[r2SCAN+rVV10] Ru/o-ZrO2/Ru stack in short circuit ((111)-oriented Pca2_1 film, (0001)-oriented metal), 6 cation planes thick, hcp Ru strained to fit the film, abrupt single-domain model, polarization counted from cubic fluorite, with 1/2 N added for each outermost cation at its top interface, polarized toward the top interface, at the interface that the polarization points toward (remark: not checked against measurements): distance from the film's outermost cations to the electrode's first plane = 2.88 Å, buckling of the electrode's first plane = 0.18 Å, Bader charge of the nearer half of the electrode = 3.45 e/nm², mean Bader charge of the film's outermost N = -1.15 e, mean Bader charge of the film's outermost O = -1.27 e, greatest height of the film's N beyond its outermost cations = 1.75 Å
[r2SCAN+rVV10] short-circuited Pt(111)/Hf0.5Zr0.5O2(111)/Pt(111) capacitor with the film in the ferroelectric Pca2_1 phase, 6 cation planes thick, ordered alloy, fcc Pt strained to fit the film, abrupt single-domain model, polarization counted from cubic fluorite, with La in place of all the outermost cations and 1/2 O removed for each outermost cation at its top interface, polarized toward the top interface, at the interface that the polarization points away from (remark: not checked against measurements; an electrode reconstructed): distance from the film's outermost cations to the electrode's first plane = 3.02 Å, buckling of the electrode's first plane = 0.18 Å, Bader charge of the nearer half of the electrode = 0.58 e/nm², mean Bader charge of the film's outermost O = -1.20 e, greatest height of the film's O beyond its outermost cations = 1.10 Å
[r2SCAN+rVV10] a shorted capacitor of polar (Pca21) Hf0.5Zr0.5O2 (001) between Ti-ended TiN(111) electrodes, 8 cation planes thick, ordered alloy, rock-salt TiN strained to fit the film, single domain, polarization counted from cubic fluorite, with Sn in place of all the outermost cations at its top interface, polarized toward the top interface, at the interface that the polarization points toward (remark: not checked against measurements; an interface reacted): distance from the film's outermost cations to the electrode's first plane = 2.63 Å, buckling of the electrode's first plane = 0.16 Å, Bader charge of the nearer half of the electrode = 9.15 e/nm², mean Bader charge of the film's outermost O = -1.34 e, greatest height of the film's O beyond its outermost cations = 1.62 Å
[r2SCAN+rVV10] short-circuited Cr(111)/ZrO2(111)/Cr(111) capacitor with the film in the ferroelectric Pca2_1 phase, 6 cation planes thick, bcc Cr strained to fit the film, abrupt single-domain model, polarization counted from cubic fluorite, at the interface that the polarization points toward (remark: not checked against measurements; the electrode is strained by up to 6.5%; an electrode reconstructed): distance from the film's outermost cations to the electrode's first plane = 2.40 Å, buckling of the electrode's first plane = 0.08 Å, Bader charge of the nearer half of the electrode = 0.38 e/nm², mean Bader charge of the film's outermost O = -1.34 e, greatest height of the film's O beyond its outermost cations = 1.08 Å